Calculated properties

| Formula | Case | Theory | max. RuO restoring force [eV/Å] | Height gain of the RuO at peak restoring force [Å] | θ of ejected RuO (from the normal, on clearing the surface) [degrees] | E_∥ of RuO as it clears the surface [eV] | ro-vibrational KE of RuO upon detachment from the surface [eV] | E_kin of the slab at the instant the ejected RuO clears the surface [eV] |
|---|---|---|---|---|---|---|---|---|
| initially bare Ru(10-10), then modified (added O: 13.1 per nm²) | recoil ejection of RuO from the surface, kick along the outward normal to the group RuO as a whole with ligands that it shared with its neighbours, which has 8 Ru-Ru, 2 Ru-O and 2 O-Ru bonds to the surface and whose Ru lies 1.59 Å below the highest atom, 0.92 nm² cell at 0 K, one trajectory after a recoil of 10.74 eV | r2SCAN molecular dynamics | 4.85 | 0.480 | 43 | 0.16 | 0.09 | 1.62 |